First-principles data

[r²SCAN] LiSb5S8 (No. 2): high-frequency dielectric constant = 9.98
[r²SCAN] RbNaTa2O6 (No. 25): calculated E_gap = 2.78 eV